Simulation summary

MnPtGe [P-6m2, #187], silver atom occupying a platinum lattice site, 1 of 12 replaced by r2SCAN meta-GGA → lattice constant a 4.278 Å, lattice constant c 2.945 Å, mean distance from the doped site to its 3 nearest neighbours 2.525 Å, change in volume per atom 0.586 %
W2Fe3Si [P63/mmc], (10-10) surface, 12.2 Å film by HSE06 hybrid DFT → density of states within about 0.2 eV of the Fermi level 0.274 states/eV per atom, spin polarisation near the Fermi level -3.59 %, largest spin moment on one atom 3.272 μB
Ta<sub>3</sub>MoN<sub>4</sub> [P2/m, #10] by r2SCAN meta-GGA → elastic Debye temperature 585.6 K
In<sub>3</sub>AlN<sub>2</sub>AsP [P1, #1] by r2SCAN meta-GGA → mean distance from P to its 4 nearest neighbours 2.518 Å